Within r2SCAN+rVV10, InIr4Te8 [F-43m] is found to have an In-site Vzz of 0.00 ×10²¹ V/m². Within r2SCAN meta-GGA, La2Ni4IrGe3 [P-4m2] is found to have a slope of ln(magnetic moment) vs. ln(volume) of 13.5 and a hydrostatic bulk modulus of 124 GPa. Within r2SCAN+rVV10, IrLa6Sb2 [P-62m] is found to have a net spin moment with SOC of 1.54 μB per formula unit. Within r2SCAN meta-GGA, Sc2BaS4 [Cmcm] is found to have an electron effective mass of 0.56 mₑ.